## Ga3AlN4(001) (Pm, No. 6), terminated by GaN over AlN, from the bulk band edges
r2SCAN meta-GGA results
EA: 3.1 eV

## Ba2CaMgAl2F14(310) (C2/c, No. 15), terminated by 3 F over 2 F, from the bulk band edges
HSE06 hybrid DFT results
EA: 0.6 eV

## MoO(PO4) (P4/n, No. 85), (001) surface, terminated by O over Mo and 4 O, from the bulk band edges
HSE06 hybrid DFT results
EA: 4.9 eV

## Sr2V2O7 (C2/m), (11-1) surface, ending in 2 O over V, from the bulk band edges
HSE06 hybrid DFT results
EA: 3.2 eV